r2SCAN+rVV10 gives ordered Ba<sub>0.25</sub>Sr<sub>0.75</sub>TiO<sub>3</sub>(10-10) (R3m) (remark: from the mean of two faces 0.4 eV apart) a semilocal ionisation energy of 6.46 eV and a semilocal electron affinity of 4.04 eV. r2SCAN+rVV10 predicts that the (061) surface of PaMnSi2 (Cmcm) has a surface energy of 1.69 J/m2.